Calculated properties

When an In atom (neighbours O at 2.02, 2.11, 2.11 and 2.19 Å; nearest metal Ga at 3.12 Å; 1.82 Å from the defect) at an O vacancy holding one H (charge 0; as H on metal; the missing O was bonded to 2 In and 1 Zn; nearest metals In at 1.8 Å, In at 1.9 Å, Zn at 2.2 Å, Zn at 2.5 Å and In at 3.5 Å) in amorphous InGaZnO4 of low density (5.24 g/cm³) is calculated with HSE06 on r2SCAN geometries (remark: not checked against measurements; a learned potential made the glass; this method's Ga and In couplings were 30 to 70% too small in two measured radicals; the isotropic part lacks core polarization; this form is never the stable one in HSE06), the ¹¹⁵In isotropic hyperfine coupling constant is 605 MHz, the ¹¹⁵In A-tensor principal value (smallest by absolute value) is 557 MHz, the ¹¹⁵In hyperfine coupling tensor principal component (intermediate in magnitude) is 563 MHz and the largest-magnitude principal value of the ¹¹⁵In hyperfine tensor is 696 MHz.